Simulation summary

1. MnCo$_{4}$Zn$_{2}$ in Cmmm: r²SCAN distance between nearest cobalt atoms 2.37 angstrom, closest Mn–Co contact distance 2.52 angstrom, closest Co–Zn contact distance 2.54 angstrom
2. YZrAl$_{2}$ in Pmmm: r²SCAN shear modulus of elasticity 47.7 GPa, tensile modulus 120 GPa, Poisson's ratio (μ) 0.25, crystal density 4.58 g/cm³, bulk modulus (K) 80.1 GPa, elastic anisotropy index Aᵁ 1.6
3. NaCr(SO4)2 in C2/m: r2SCAN+U shifted to the HSE06 gap long-wavelength refractive index 1.67, ε$_{∞}$ 2.80, RI at 589 nm 1.69, zero-frequency electronic birefringence Δn(0) 0.017, birefringence at 589 nm 0.018, Abbe number 46
4. Ru2AlGe in Pmma: r²SCAN magnitude of C$_{Q}$(Ge) 8.17 MHz, Ge NQR frequency ν$_{NQR}$ (highest line) 1.36 MHz
5. Mg$_{6}$ZnCoO$_{8}$ in P4/mmm: r2SCAN+U shifted to the HSE06 gap direct absorption edge (α = 1 μm⁻¹) 4.77 eV, calculated absorption threshold measured from the band-gap energy 0.33 eV, direct absorption edge (α = 10 μm⁻¹) 5.87 eV, direct-transition absorption coefficient α(589 nm) 0.00 per μm, maximum theoretical PV efficiency for a 0.5-micrometer-thick absorber (direct absorption only) 0.0 %
6. SrCu$_{4}$P$_{2}$ in P4$_{2}$/mnm: r²SCAN bare plasma frequency ω$_{pl}$ 3.04 eV, RMS Fermi velocity 5.37 ×10⁵ m/s, electrical resistivity times electron MFP 30.9 ×10⁻¹⁶ Ω m², ω$_{p}$,min 2.53 eV, ω$_{p}$,max 3.87 eV, ρ$_{0λ}$ along the best axis 19.1 ×10⁻¹⁶ Ω m²
7. La2Rh5Cu2In in P4/mbm: r²SCAN resistivity–mean free path product along the worst axis 24.8 ×10⁻¹⁶ Ω m²
8. Na2PdH2F8 in C2/m: r2SCAN shifted to the HSE06 gap long-wavelength refractive index 1.57, ε$_{∞}$ 2.46, RI at 589 nm 1.59, zero-frequency electronic birefringence Δn(0) 0.016, birefringence at 589 nm 0.017, Abbe number 32
9. Fr$_{2}$PdPo$_{2}$ in Immm: r2SCAN+SOC r2SCAN gap with SOC 0.13 eV
10. BaGeS$_{3}$ in C2/m: r2SCAN+rVV10 bulk/shear modulus ratio 2.41, longitudinal sound velocity 3.75 km s⁻¹, shear wave velocity 1.94 km s⁻¹, average speed of sound 2.17 km s⁻¹, Debye temperature 219 K, minimum lattice thermal conductivity 0.49 W/m-K
11. Ti$_{3}$SbN in C2/m: r²SCAN imaginary part of the dielectric constant due to interband transitions at 0.5 eV 57, imaginary part of the dielectric constant due to interband transitions at 0.75 eV 40, imaginary part of the dielectric constant due to interband transitions at 1 eV 34, imaginary part of the dielectric constant due to interband transitions at 1.25 eV 32, imaginary part of the dielectric constant due to interband transitions at 1.5 eV 30, imaginary part of the dielectric constant due to interband transitions at 2 eV 23
12. Li$_{3}$Mg$_{2}$AuO$_{6}$ in C2/m: r2SCAN+SOC r2SCAN gap with SOC 2.36 eV